Compound	Symmetry	Method	C<sub>abs</sub>/V of a small sphere in water (400–700 nm) [μm²/μm³]	C<sub>abs</sub>/V of a small sphere in water (700–1350 nm) [μm²/μm³]
TaMnRu<sub>2</sub>	Fm-3m, cubic	r²SCAN	7.7	3.8
LaVSi<sub>3</sub>	P6<sub>3</sub>/mmc, hexagonal	r²SCAN	8.9	3.0